- MnK6Se4 [P63mc]: r²SCAN+rVV10 mass per unit volume 2.84 g/cc, energy above the lowest-energy combination of other phases -18 meV/atom, cohesive energy 3.11 eV/atom
- WHgSe2 [P63/mmc]: r²SCAN+rVV10 mass per unit volume 10.00 g/cc, energy above the lowest-energy combination of other phases 26 meV/atom, cohesive energy 4.07 eV/atom
- Sc2OsSi2 [Pbam], no spin: r²SCAN mass per unit volume 6.75 g/cc, cohesive energy 5.97 eV/atom, Fermi-level density of states 0.394 per eV per atom
- TmNi2Si2 [I4/mmm]: r²SCAN mass per unit volume 7.90 g/cc, energy above the lowest-energy combination of other phases -57 meV/atom, Fermi-level density of states 0.59 per eV per atom
- NaMn2Si2Te6 [P-31c]: r²SCAN mass per unit volume 5.19 g/cc, energy above the lowest-energy combination of other phases 76 meV/atom, cohesive energy 3.15 eV/atom, Fermi-level density of states 0.30 per eV per atom
- Cu3BaKO6 [Cmcm]: r²SCAN+U mass per unit volume 4.27 g/cc, energy above the lowest-energy combination of other phases 36 meV/atom
- GaInI3 [R-3]: r²SCAN+rVV10 mass per unit volume 4.66 g/cc, energy above the lowest-energy combination of other phases 30 meV/atom, cohesive energy 2.52 eV/atom
- AuRb2 [P-3m1]: r²SCAN+rVV10 mass per unit volume 3.64 g/cc, energy above the lowest-energy combination of other phases 79 meV/atom, cohesive energy 1.93 eV/atom